Compound, Case, Theory, Remark, Result
amorphous InGaZnO4, "O atom (bonded to 1 Ga and 2 Zn; 3.12 Å from the defect) at an O vacancy (charge 0; the missing O was bonded to 1 Ga and 2 Zn; nearest metals Zn at 1.6 Å, Ga at 1.7 Å, Zn at 1.8 Å, Zn at 2.7 Å and Zn at 3.3 Å)", HSE06 on r²SCAN geometries, such values missed their lab check; a learned potential made the glass, electric quadrupole coupling constant C_Q of the O-17 nucleus 4.83 MHz
"Ta(NMe2)5 adsorbed on bare α-quartz SiO2(0001), closed by siloxane bridges", "molecular adsorption, coverage 0.70 nm⁻²", ωB97M-V//r²SCAN+rVV10, not checked against measurements, E_ads (negative for stable adsorption) -0.75 eV